Computed values

r2SCAN gives an O atom (bonded to 2 In and 1 Ga; 2.78 Å from the defect) at an O vacancy holding two H (charge 0; as two H on metals; the missing O was bonded to 3 In and 1 Zn; nearest metals In at 2.1 Å, In at 2.3 Å, Zn at 2.3 Å, In at 2.4 Å and Zn at 2.9 Å) in non-crystalline InGaZnO4 (remark: such values missed their lab check; a learned potential made the glass; includes a lasting rearrangement of the glass) a ¹⁷O C_Q of 3.31 MHz and an asymmetry parameter of the nuclear quadrupole interaction of 0.12.